molybdenum (110) surface with an ordered (2×1) oxygen adlayer in three-fold hollows at half-monolayer coverage, reaction H2 → H* + H* (with one H going to the surface's O), lateral cell area: 1.12 nm² | rev-vdW-DF2//r2SCAN+rVV10 (remark: not checked against measurements) | reaction energy (from the separated reactants to the adsorbed products): -0.17 eV
loss of one H atom from adsorbed CH3C(CH)(CH3)NH2 to the Co(0001) surface, leaving CH3C(C)(CH3)NH2* and H* | rev-vdW-DF2 (remark: not checked against measurements) | reaction energy (each species adsorbed separately): -0.26 eV